First-principles data

| Crystal | Symmetry | Case | Functional | Remark | Result |
|---|---|---|---|---|---|
| a-SiO$_2$ with a free-OH surface coverage of 1.4 groups/nm² | - | etch step (*O)SiF3 + HF(g) → *OH + SiF4(g) (HF breaking the last Si-O back bond, with a neighbouring group of the surface as the proton's relay; once the site has reacted with 2 HF), scission of the 1.59 Å bond at the Si with starting bonds Si-F 1.56, 1.57, 1.58 Å and Si-O 1.59 Å, in-plane cell area 1.45 nm² | HSE06-D3(BJ)//r2SCAN+rVV10 | one patch of a glass that a learned potential made; one site of one small amorphous model; the saddle covers only a later part of the step; the surface is metastable, as it has a lower form | calculated gap between the highest occupied and lowest unoccupied levels of the thin slab at the TS, including surface states 6.70 eV |
| amorphous In-Zn-O with In:Zn = 5:1 | - | O atom (bonded to 3 In and 1 Zn; 3.70 Å from the defect) at interstitial H (charge +1; as a hydroxyl; nearest metals In at 2.6 Å, In at 2.6 Å, In at 2.6 Å, In at 2.8 Å and In at 3.4 Å) | DFT-r2SCAN | not checked against measurements; a learned potential made the glass; without the cell's charged background, about 0.2 eV higher per unit of positive charge; with the core hole its sign may differ | initial-state chemical shift of the O 1s binding energy from its mean in the defect-free film 0.01 eV; initial-state oxygen 1s core-electron binding energy minus that of the same atom without the defect -0.07 eV |
| MoOBr$_4$* → MoBr$_4$* + O* on the Si-terminated Mo$_5$Si$_3$(110) surface | - | - | harmonic transition-state theory on r2SCAN+rVV10//rev-vdW-DF2 | the same calculation in rev-vdW-DF2 missed its lab check on barriers; the barrier may be far too high, as the path may not begin at the reactant's lowest pose | lg(k$_{fwd}$/s⁻¹) at 200 °C 6.3; lg(k$_{fwd}$/s⁻¹) at 300 °C 7.5; lg(k$_{fwd}$/s⁻¹) at 400 °C 8.3; log10 of the reverse reaction rate per site in s⁻¹ at unit coverages and 300 °C 4.1; log10 of the probability of reaction per surface impingement from the gas at 300 °C 0.0 |
| bare a-Al$_2$O$_3$ surface | - | C atom (bonded to H and 2 C; C-C 1.38 to 1.39 Å; one of 2 alike) of intact adsorbed pyridine, at a coverage of 0.90/nm² | r2SCAN on r2SCAN+rVV10 geometries | one small patch, and a learned potential made the glass; a bond of the surface opens | Q$_{Bader}$ of C (ground state) 0.02 e |
| amorphous Ga-Zn-O with Ga:Zn = 1:2 | - | O atom (bonded to 4 Zn; 2.47 Å from the defect) at an O vacancy holding two H (charge 0; as two H on metals; the missing O was bonded to 1 Ga and 3 Zn; nearest metals Zn at 2.0 Å, Ga at 2.2 Å, Zn at 2.3 Å, Zn at 2.3 Å and Ga at 3.3 Å) | DFT-r2SCAN | not checked against measurements; a learned potential made the glass; with the core hole its sign may differ | initial-state chemical shift of the O 1s binding energy from its mean in the defect-free film -0.11 eV; initial-state oxygen 1s core-electron binding energy minus that of the same atom without the defect -0.11 eV |
| a bilayer of HfSSe (S-Hf-Se from the bottom) on HfSe2 in AbC BcA stacking | - | sites lettered from the bottom, anions in capitals, strained to a common lattice | rev-vdW-DF2 | not checked against measurements; sensitive to the choice of valence shells | stacking energy relative to AbC AbC 28.51 meV per unit cell; van der Waals gap (distance between facing atomic planes) 3.139 Å |
| Ta(CH$_3$O)$_2$Br$_3$ + CH$_3$OH → Ta(CH$_3$O)$_3$Br$_2$ + HBr (gas-phase protonolysis) | - | - | ωB97X-D3(BJ) | - | length of the reacting Ta–Br bond in the first reactant 2.45 Å; Ta–Br Mayer bond order in the first reactant (reacting bond) 1.10; Hirshfeld stockholder charge of the first reactant's tantalum atom 0.62 e; second reactant's reacting H–O bond length 0.96 Å; MBO(H–O) for the reacting bond in the second reactant 0.98 |
| WSi$_2$ | I4/mmm, #139 | freestanding 3.12-nm-thick (001)-oriented thin film, slab of 24 atomic planes cleaved to leave Si 1.29 Å above the underlying W plane on each face, conduction along [010] at 300 K | PBEsol on rescaled r2SCAN geometries | not checked against measurements | ballistic conductance per unit width at E − E$_F$ = -0.2 eV 12.2 G₀/nm; ballistic conductance per unit width at E − E$_F$ = -0.1 eV 10.1 G₀/nm; ballistic conductance per unit width at E − E$_F$ = +0.1 eV 9.37 G₀/nm; ballistic conductance per unit width at E − E$_F$ = +0.2 eV 11.1 G₀/nm |
| Ta$_2$N | P-31m, #162 | Ar at a vacancy trap on the N sublattice, Ar in an N vacancy, lowest of the inequivalent sites, 4 Ta and 2 N around it, host Ta shifted away from the ideal lattice sites | PBEsol on rescaled r2SCAN geometries | not checked against measurements; the lowest interstitial has a host atom off its site, which may take a high barrier to reach; in the undisturbed crystal it would dissolve less, bind to vacancies more strongly and perhaps move faster | binding energy E$_b$ between the vacancy and the Ar interstitial (zero-point vibrations omitted, positive if binding is favourable) 1.22 eV; E$_b$(Ar–vacancy) for interstitial Ar (positive = bound, incl. r²SCAN ZPE) 1.21 eV |
| otherwise H-terminated Si(110) | - | band of the Si-Si stretch of SiH3 bonded to Si (mixed with the Ge-Si stretch of SiH2 bonded to Ge and Si; one mode per cell) at the reacting site after the step Si2H6(g) → Si2H5* + H* (at two bonded surface atoms (bare Si and bare Ge)), lateral cell size 1.3 nm² | rev-vdW-DF2 | the product may have lower forms | harm. freq. 434 cm^-1 |
| zinc-blende SiGe | - | gold on the silicon site ($\mathrm{Au_{Si}}$), ordered compound, not a random alloy, M$_{tot}$(q = 0) = 1 μB, M$_{tot}$(q = -1) = 0 μB | HISS | the spin is unsure; a lower electronic state was found; such values missed their lab check | vertical emission energy for radiative capture of an electron by the defect in charge state 0 0.62 eV; vertical electron photoionization energy of the defect in charge state -1 0.89 eV; vertical transition energy for radiative hole capture, initial charge state -1 0.46 eV; vertical hole photoionization energy of the defect in charge state 0 0.73 eV |
| non-polar orthorhombic (Pbcn) HfO2 with S on 1.56% of the anion sites | - | stress-free, Hf32O63S cell | r2SCAN+rVV10 | not checked against measurements | ΔE vs. Pca2_1 48.5 meV per formula unit |